Q: What does r2SCAN ΔSCF give for a Ga atom (with a share of the trapped electrons; neighbours O at 1.83, 1.84 and 1.91 Å; nearest metal Ga at 2.45 Å; 1.44 Å from the defect) at an O vacancy (charge 0; the missing O was bonded to 1 In and 2 Ga; nearest metals Ga at 1.4 Å, Ga at 1.5 Å, In at 2.3 Å, In at 3.3 Å and In at 3.7 Å) in amorphous InGaZnO4 generated with a cooling rate of 270 K/ps (remark: not checked against measurements; a learned potential made the glass; includes a lasting rearrangement of the glass)?
A: The core-level Ga 2p binding-energy shift (relative to its element's mean in the defect-free film) is -0.33 eV.